{"formula": "LuTaN", "sg": "P4/nmm, no. 129", "case": "ISPIN = 1", "xc": "r²SCAN", "E_form [eV per atom]": -1.3}
{"formula": "GeAs", "sg": "R3m, no. 160", "xc": "optB86b-vdW", "E_form [eV per atom]": 0.0}
{"formula": "Ac2NiFeO6", "sg": "R-3, no. 148", "xc": "r²SCAN+U", "E_form [eV per atom]": -2.7}
{"formula": "1T-Gd2CBr2", "xc": "PBE+D3", "E_form [eV per atom]": -1.3}
{"formula": "LaPt2Cu3", "sg": "P6/mmm, no. 191", "xc": "r²SCAN", "E_form [eV per atom]": -0.6}
{"formula": "BaSmMn2O5", "sg": "P4/mmm, no. 123", "xc": "r²SCAN", "E_form [eV per atom]": -2.8}
{"formula": "Ba3CuNbN4", "sg": "P4/nmm, no. 129", "case": "ISPIN = 1", "xc": "r²SCAN", "E_form [eV per atom]": -0.8}
{"formula": "BaCrO4", "sg": "P2_1/m, no. 11", "xc": "GGA-PBE", "E_form [eV per atom]": -2.4, "measured": "BaCrO4 (Pnma): formation enthalpy -1446 kJ/mol (298 K)"}
{"formula": "Cu3Mg2V2O10", "sg": "P-3m1, no. 164", "xc": "r²SCAN", "E_form [eV per atom]": -2.0}
{"formula": "Ra2NdBiO6", "sg": "C2/m", "xc": "r²SCAN+rVV10", "E_form [eV per atom]": -2.6}
{"formula": "Li5Ni2NbO8", "sg": "P2, no. 3", "xc": "r²SCAN", "E_form [eV per atom]": -2.0}
{"formula": "B1 CaPo", "xc": "HSEsol", "E_form [eV per atom]": -1.6}